{"formula": "a-InGaZnO4", "case": "In atom (bonded to 5 O and 1 H; to 6 O without the defect; 1.90 Å from the defect) at interstitial H (charge -1; as H on metal; nearest metals In at 1.9 Å, In at 1.9 Å, Ga at 2.8 Å, Ga at 2.8 Å and Zn at 3.2 Å)", "xc": "r2SCAN", "remark": "such values missed their lab check, which had only other elements; a learned potential made the glass; usually not the lowest form at this charge; includes a lasting rearrangement of the glass", "C_Q(¹¹⁵In) [MHz]": -74, "asymmetry parameter η of the electric field gradient tensor": 0.62}
{"formula": "amorphous In-Ga-Zn oxide (In:Ga:Zn = 3:1:2)", "case": "In atom (bonded to 6 O at 2.08 to 2.37 Å), defect-free, quenched sample 2", "xc": "LAK on r2SCAN geometries", "remark": "such values missed their lab check, which had only other elements; a learned potential made the glass", "C_Q(¹¹⁵In) [MHz]": 177}
{"formula": "amorphous In-Ga-Zn oxide (In:Ga:Zn = 2:1:1)", "case": "In atom (bonded to 6 O; 3.98 Å from the defect) at an O vacancy holding one H (charge +1; as H on metal; the missing O was bonded to 2 In and 2 Zn; nearest metals Zn at 2.0 Å, In at 2.2 Å, In at 2.2 Å, Zn at 2.5 Å and Zn at 3.5 Å)", "xc": "HSE06 on r2SCAN geometries", "remark": "such values missed their lab check, which had only other elements; a learned potential made the glass", "C_Q(¹¹⁵In) [MHz]": 213}